Computed values

r²SCAN+rVV10 predicts that K$_{2}$PtP (Cmcm) has a V/N of 25.3 Å³ per atom.